DFT results

Formula  Space group  Functional  Result
tetragonal HfGeAs  P4/nmm, tetragonal  MACE-MPA-0 (machine-learned potential)  shear modulus (Hill average) 58.63 GPa; Young's modulus (Hill average) 151.3 GPa; elastic constant C11 209.3 GPa; elastic constant C12 79.01 GPa; elastic constant C13 72.20 GPa; elastic constant C33 217.2 GPa
trigonal SrInAs  P3m1, trigonal  PET-OMat-S (machine-learned potential)  shear modulus (Hill average) 20.59 GPa; Young's modulus (Hill average) 51.76 GPa; elastic constant C11 66.70 GPa; elastic constant C12 20.02 GPa; elastic constant C13 24.72 GPa; elastic constant C33 48.67 GPa
Na3H2F  P-3m1  PET-MAD-S 1.6 (machine-learned potential)  shear modulus (Hill average) 25.12 GPa; Young's modulus (Hill average) 57.99 GPa; elastic constant C11 61.64 GPa; elastic constant C12 10.42 GPa; elastic constant C13 11.74 GPa; elastic constant C33 60.46 GPa
monoclinic Y4ScInN6  Pm, monoclinic  PET-MAD-S 1.6 (machine-learned potential)  shear modulus (Hill average) 102.5 GPa; Young's modulus (Hill average) 252.8 GPa; highest zone-centre vibration of the computed cell 600.0 cm⁻¹; energy of mixing from Sc5InN6 and Y5InN6 in the P2/m structure 31.38 meV/atom; Poisson's ratio (Hill average) 0.233; longitudinal speed of sound in a polycrystal 7.018 km/s